{"formula": "rhombohedral Cs-Ag-Sn compound Cs6AgSn8", "sg": "No. 148", "xc": "r2SCAN+rVV10", "heat of formation [eV per atom]": -0.3}
{"formula": "monoclinic CuAsTe", "sg": "No. 11", "xc": "rev-vdW-DF2", "heat of formation [eV per atom]": 0.0}
{"formula": "tetragonal CuBS2", "sg": "No. 122", "xc": "r²SCAN", "heat of formation [eV per atom]": -0.4}
{"formula": "YSbO2I2", "sg": "Cm", "xc": "optB86b-vdW", "heat of formation [eV per atom]": -1.9}
{"formula": "rhombohedral SeS2", "sg": "No. 166", "xc": "rev-vdW-DF2", "heat of formation [eV per atom]": 0.2}
{"formula": "CaTlGa", "sg": "P63mc", "xc": "PBE", "heat of formation [eV per atom]": -0.4}
{"formula": "tetragonal RbPN2", "sg": "No. 122", "xc": "r²SCAN", "heat of formation [eV per atom]": -0.6}
{"formula": "RbAuP", "sg": "Cmce", "xc": "r²SCAN", "heat of formation [eV per atom]": -0.6}
{"formula": "tetragonal cesium gold chloride CsAuCl3", "sg": "No. 127", "xc": "rev-vdW-DF2", "heat of formation [eV per atom]": -1.2}
{"formula": "Cu3Au-type Zr3In", "xc": "r²SCAN", "heat of formation [eV per atom]": -0.3}
{"formula": "orthorhombic MgZnSbN3", "sg": "No. 36", "xc": "r2SCAN+rVV10", "heat of formation [eV per atom]": -0.3}
{"formula": "tetragonal hafnium telluride HfTe", "sg": "No. 129", "xc": "r²SCAN", "heat of formation [eV per atom]": -0.8}